Simulation summary

the reaction SiFI3* → SiI3* + F* on Si/Ti-terminated C54-TiSi2(131) (axes a < b < c) by harmonic transition-state theory on rev-vdW-DF2 (remark: this method missed its lab check on barriers; the path may rise further; it probably has a faster way to split; only an estimate, as no saddle converged) -> log10 of the reverse rate coefficient in s⁻¹ per surface site at 300 °C, for unit coverages of the reacting species -2.8, log10 of the reaction probability per gas-surface collision at 300 °C 0.0
decomposition of SiI3N(CH3)2* to SiI2N(CH3)2* and I* on the Sc/Si-terminated (010) surface of ScSi indexed with c < a < b by harmonic transition-state theory on r²SCAN+rVV10//rev-vdW-DF2 (remark: the same calculation in rev-vdW-DF2 missed its lab check on barriers; it probably has a faster way to split; no saddle, as the path falls straight to the products; a reactant or product has no intact minimum) -> log10 of the reverse rate coefficient in s⁻¹ per surface site at 300 °C, for unit coverages of the reacting species -19.8
Zn(C2H5)(acac)(a) → Zn(C2H5)(a) + acac(a) on platinum(111), acac: acetylacetonate by harmonic transition-state theory on RPBE//rev-vdW-DF2 -> log10 of the reverse rate coefficient in s⁻¹ per surface site at 300 °C, for unit coverages of the reacting species 12.6, log10 of the reaction probability per gas-surface collision at 300 °C -7.3
dissociation of adsorbed CHC into adsorbed CH and adsorbed carbon on the Si-terminated HfSi(210) surface (axis setting b < c < a) by harmonic transition-state theory on RPBE//rev-vdW-DF2 (remark: the surface itself rearranges) -> log10 of the reverse rate coefficient in s⁻¹ per surface site at 300 °C, for unit coverages of the reacting species 1.2
reaction Zn(C2H5)(acac)* → Zn(acac)* + C2H5* on Co(0001), acac: acetylacetonate by harmonic transition-state theory on optB88-vdW//rev-vdW-DF2 (remark: the same calculation in rev-vdW-DF2 missed its lab check on barriers) -> log10 of the reverse rate coefficient in s⁻¹ per surface site at 300 °C, for unit coverages of the reacting species 7.9, log10 of the reaction probability per gas-surface collision at 300 °C 0.0
elementary step Ru(PF2)(PF3)2* + * → Ru(PF3)2* + PF2* on Ru(0001) by harmonic transition-state theory on r²SCAN+rVV10//rev-vdW-DF2 (remark: the same calculation in rev-vdW-DF2 missed its lab check on barriers; a ligand is bound by another atom than usual) -> log10 of the reverse rate coefficient in s⁻¹ per surface site at 300 °C, for unit coverages of the reacting species 7.4
CCO(ads) → C2(ads) + O(ads) on Mo(321) at an O precoverage of 18.9 nm⁻², surface cell area 1.11 nm² by harmonic transition-state theory on optB88-vdW//rev-vdW-DF2 (remark: the same calculation in rev-vdW-DF2 missed its lab check on clean surfaces' barriers; the surface itself rearranges; the layer rearranges into a higher form than its reference, and a lower one may exist; an adsorbed state may be short-lived; the layer has a lower arrangement that the search missed; the barrier may be too high, as the path starts above the reactants' lowest state; counts from the reactant's rearranged layer; the top may be too high, as its layer is in a higher form than the reactant's; may include a further rebuilding of the surface) -> log10 of the reverse rate coefficient in s⁻¹ per surface site at 300 °C, for unit coverages of the reacting species -10.3
reaction Si2H6* → 2 SiH3* on Ni-terminated δ-Ni2Si(100) (axes b < a < c) precovered with 5.7 Cl per nm², surface cell area 1.05 nm² by harmonic transition-state theory on r²SCAN+rVV10//rev-vdW-DF2 (remark: the same calculation in rev-vdW-DF2 missed its lab check on clean surfaces' barriers; a lower path, on which other bonds change too, may exist) -> log10 of the reverse rate coefficient in s⁻¹ per surface site at 300 °C, for unit coverages of the reacting species -7.0, log10 of the reactive sticking coefficient at 300 °C, neglecting site blocking by the layer 0.0
reaction AlH(hfac)* → AlH* + hfac* on Al/Cu-terminated θ-CuAl2(101), hfac: hexafluoroacetylacetonate by harmonic transition-state theory on RPBE//rev-vdW-DF2 (remark: the surface itself rearranges; the saddle has no imaginary mode on a rigid slab) -> log10 of the reverse rate coefficient in s⁻¹ per surface site at 300 °C, for unit coverages of the reacting species 11.3
the reaction CCHCHCC* → CHCHCC* + C* on Al/Co-terminated CoAl(110) by harmonic transition-state theory on r²SCAN+rVV10//rev-vdW-DF2 (remark: the same calculation in rev-vdW-DF2 missed its lab check on barriers; the slab's lower magnetic state isn't used) -> log10 of the reverse rate coefficient in s⁻¹ per surface site at 300 °C, for unit coverages of the reacting species 2.1
loss of one F atom from adsorbed Al(CH3)2F to the Rh(100) surface, leaving Al(CH3)2* and F* by harmonic transition-state theory on optB88-vdW//rev-vdW-DF2 (remark: the same calculation in rev-vdW-DF2 missed its lab check on barriers; only an estimate, as no saddle converged; a reactant or product has no intact minimum) -> log10 of the reverse rate coefficient in s⁻¹ per surface site at 300 °C, for unit coverages of the reacting species 10.4
surface reaction H2O* + F* ⟶ HF* + OH* on the Ir(100) slab by harmonic transition-state theory on optB88-vdW//rev-vdW-DF2 (remark: the same calculation in rev-vdW-DF2 missed its lab check on barriers; a lower minimum than the products' lies just after the saddle) -> log10 of the reverse rate coefficient in s⁻¹ per surface site at 300 °C, for unit coverages of the reacting species 11.6